Calculations on ordered CdS₀.₂₅Se₀.₅Te₀.₂₅ in #160 with r²SCAN yield a formation energy of -0.6 eV/atom.
Calculations on AlBSb₂ in #160 with PET-OMat-S (machine-learned potential) yield a formation energy of 0.3 eV/atom.
With HSE06, we obtain for NbCo₂Si in #225 (remark: doubtful: it includes the strain energy of another functional's geometry) a formation energy of -0.5 eV/atom.
With LDA, we obtain for MnPt in #123 (remark: doubtful: it includes the strain energy of another functional's geometry) a formation energy of -0.1 eV/atom.
With MACE-MPA-0 (machine-learned potential), we obtain for Mn₇Sn in #139 (remark: not the ground state) a formation energy of 0.0 eV/atom.
With HSE06, we obtain for Au₃Ag₄Cu₂Bi₃ in #156 a formation energy of 0.2 eV/atom.
With HSE06, we obtain for Cu₂CdSnTe₄ in #1 (remark: doubtful: it includes the strain energy of another functional's geometry) a formation energy of -0.3 eV/atom.
Calculations on 2H-SrNiO₃ with r2SCAN+rVV10 yield a formation energy of -2.0 eV/atom.
With LDA, we obtain for MgLaNi₂Sb₂ in #164 (remark: doubtful: it includes the strain energy of another functional's geometry) a formation energy of -0.7 eV/atom.
Calculations on Cd₂HgS₂Te in #44 with MACE-MPA-0 (machine-learned potential) yield a formation energy of -0.4 eV/atom.
Calculations on La₂RuTiO₆ in #123 with r²SCAN yield a formation energy of -3.0 eV/atom.
With LDA, we obtain for ordered Mg₀.₄Zn₀.₆S₀.₈Se₀.₂ in #44 (remark: doubtful: it includes the strain energy of another functional's geometry) a formation energy of -1.1 eV/atom.
With PBEsol, we obtain for NiAu₅ in #12 a formation energy of 0.0 eV/atom.
Calculations on In₂Pt in #140 with AM05 (remark: doubtful: it includes the strain energy of another functional's geometry) yield a formation energy of -0.4 eV/atom.
With r²SCAN, we obtain for CSi₅ in #155 a formation energy of 0.3 eV/atom.
Calculations on ScInGaAlS6 in R3 with SevenNet-0+D3(BJ) (machine-learned potential) yield a formation energy of -1.1 eV/atom.
With PBEsol, we obtain for Cu3AsSeS3 in Ama2 a formation energy of -0.2 eV/atom.
With LDA, we obtain for Nb₂WReSe₈ in #25 (remark: doubtful: it includes the strain energy of another functional's geometry) a formation energy of -0.6 eV/atom.
With optB86b-vdW, we obtain for ordered Mo₁.₅W₀.₅TiC₃ in #164 (remark: doubtful: it includes the strain energy of another functional's geometry) a formation energy of -0.3 eV/atom.
With SevenNet-0 (machine-learned potential), we obtain for ordered Ni₂Si₀.₅Ge₀.₅ in #31 a formation energy of -0.4 eV/atom.
Calculations on Ba2Mo2NO5 in P4/mmm with HSE06 yield a formation energy of -2.1 eV/atom.
With PBEsol, we obtain for ordered In₁.₅Al₁.₅N₂As in #156 a formation energy of -0.3 eV/atom.
With PBEsol, we obtain for Cd₅MgS₅Te in #156 a formation energy of -0.7 eV/atom.
With r²SCAN, we obtain for GaAl₆NSb₆ in #8 a formation energy of -0.2 eV/atom.